At the PBEsol level, Al₂AsSb (space group No. 26) shows a K0 of 62 GPa.
According to LDA, the aluminum indium arsenide Al₂InAs₃ (space group No. 36) has an electron effective mass of 0.08 mₑ.
At the PBEsol level, the rhodium nickel boride Rh₃NiB₂ (space group No. 12) shows a density of states N(E) averaged over approximately EF ± 0.4 eV of 0.641 states/eV per atom, a Hill shear modulus of 62.02 GPa, a Young's modulus E in the Hill approximation of 171.9 GPa, a Poisson's ratio from the Hill-averaged bulk and shear moduli of 0.386, a longitudinal sound speed in the polycrystalline material of 5.863 km s⁻¹ and a polycrystalline transverse sound velocity of 2.529 km s⁻¹.
According to LDA, the (110) surface of niobium phosphide NbP₂ (space group No. 12) (6.0-Å-thick slab) (remark: doubtful: it includes the strain energy of another functional's geometry) has an E_surf of 1.9 J/m².
At the PBEsol level, the Mg-Ti-Pd compound MgTiPd (space group No. 129) (remark: doubtful) shows a density of states N(E) averaged over approximately EF ± 0.4 eV of 0.551 states/eV per atom.
According to PET-OMat-S (machine-learned potential), the Pt-Cu-Al compound Pt₄Cu₃Al (space group No. 12) has an atomic volume of 14 Å³/atom.
At the r2SCAN-L level, TaSn₃S₆Se₂ (space group No. 6) (remark: doubtful: it includes the strain energy of another functional's geometry) shows a ΔEf of -0.6 eV atom⁻¹.
At the HSE06 level, the (11-20) surface of eta-Ti3N2 (space group R-3m) (6.0 Å film) (remark: doubtful: it includes the strain energy of another functional's geometry) shows an E_surf of 2.9 J/m².
According to r2SCAN, the (110) surface of Ir-Co-Al compound IrCo₂Al (space group No. 123) (7.4-Å-thick slab) has a vacuum work function of 4.6 eV.
According to PBEsol, the barium calcium nickel germanide BaCaNi₄Ge₂ (space group No. 187) has an elastic stiffness c33 of 109.7 GPa, an elastic stiffness c44 of 14.14 GPa, a Poisson's ratio from the Hill-averaged bulk and shear moduli of 0.314, a longitudinal sound speed in the polycrystalline material of 4.430 km s⁻¹, a polycrystalline transverse sound velocity of 2.307 km s⁻¹ and an elastic Debye temperature θD of 290.5 K.
According to HSE12s, the Sr-Au-Al compound Sr₂Au₃Al (space group No. 25) has a calculated band gap of 0.0 eV.
According to HSE06, the yttrium copper tin sulfide YCuSnS₃ (space group No. 40) has a calculated band gap of 2.1 eV.
According to PBEsol, the (010) surface of Ta-Ni-Ga compound TaNi₄Ga (space group No. 12) (7.8-Å-thick slab) has a vacuum work function of 4.7 eV.
At the PBEsol level, a neutral W-site vacancy (VW) (site 2 of 2) in Nb-W compound Nb₃W₄ (space group No. 146) (Nb-rich environment, 35 atoms per supercell) shows a formation enthalpy of 4.2 eV.
At the HSE06 level, Ta at the Zr position (TaZr) (site 2 of 2) in hafnium zirconium titanium nitride HfZr₂TiN₄ (space group No. 156) (1/8 substitution) shows a density of states N(E) averaged over approximately EF ± 0.4 eV of 0.226 states/eV per atom.
At the GFN1-xTB (tight binding) level, GaB₃N₃P (space group No. 156) shows a calculated HOMO-LUMO energy gap ΔEHL of 0.000 eV.
At the HSE06 level, Ru at the Al position (RuAl) in Zr₃AlC₂ MAX phase (space group No. 194) (1/6 substitution) (remark: doubtful: it includes the strain energy of another functional's geometry) shows a substitution energy of 1.2 eV.
According to r2SCAN+rVV10+SOC, Mg substituting for Cu in Pt7Cu (space group Fm-3m) (1 in 4) has a density of states N(E) averaged over approximately EF ± 0.4 eV of 1.021 states/eV per atom.
At the LDA level, a neutral Ge-site vacancy (VGe) (site 3 of 4) in SiGe (space group No. 146) (48-atom supercell) shows a largest local spin magnetic moment μ_spin of 0.000 μB.
According to LDA, the (010) surface of Ga2AlP3 (space group Cc) (11.6 Å film) (remark: doubtful: it includes the strain energy of another functional's geometry) has an E_surf of 1.1 J/m².
According to PBEsol+U, CmCl₃(0001) (space group No. 176) (4.1-Å-thick slab) has a largest local spin magnetic moment μ_spin of 6.694 μB.
At the HSE06 level, a neutral Ga-site vacancy (VGa) in La-In-Ga compound La₃In₃Ga (space group No. 2) (28-atom supercell) shows a density of states N(E) averaged over approximately EF ± 0.4 eV of 0.711 states/eV per atom.
According to MS0, the Mg-Zr-In-Pb compound Mg₂Zr₄In₉Pb (space group No. 8) (intermediate defect pair) has a density of states N(E) averaged over approximately EF ± 0.4 eV of 0.465 states/eV per atom.
According to r2SCAN+rVV10, neutral Tl on the Cr site (TlCr) in barium thallium chromium oxide BaTl₂Cr₂O₈ (space group No. 166) (26-atom supercell) (remark: doubtful) has a total spin moment per cell of 1 μB and a largest local spin magnetic moment μ_spin of 0.291 μB.